First-principles data

| formula | space group | system | functional | remark | (+1/0) transition level above the bulk valence band maximum for the defect at the dislocation core [eV] | (0/-1) transition level above the bulk valence band maximum for the defect at the dislocation core [eV] |
|---|---|---|---|---|---|---|
| GaN | P63mc | interstitial Li at the perfect basal screw dislocation, Burgers vector 1/3⟨11-20⟩, line along ⟨11-20⟩, core structure: shuffle set, in the middle of a six-membered ring, one defect per 12.7 Å of line | r2SCAN | not checked against measurements | 1.64 | 1.88 |